Calculated properties

Task: estimate the r2SCAN result for Y₂Mg₃Ga₄ in Cmce.
Answer: hyperbolic bandwidth 0.00 eV and average interband contribution to Im(ε) in the 800–2500 nm range 47

Task: estimate the HSE06 result for CaSb in P-62m.
Answer: calculated band-gap energy 0.00 eV

Q: What does r2SCAN give for Zr₅Pb₃ in P6₃/mcm (remark: metallic, and in good metals electrons carry most of the heat)?
A: The ratio of bulk modulus to shear modulus is 2.29, the longitudinal sound velocity is 4.18 km/s, the transverse speed of sound is 2.19 km/s, the average sound velocity is 2.45 km/s, the Debye temp. is 255 K and the lower limit of lattice thermal conductivity is 0.58 W m⁻¹ K⁻¹.

Q: What does r2SCAN give for Mg₃AlSn₂ in Cmmm?
A: The ΔEf is -0.05 eV atom⁻¹.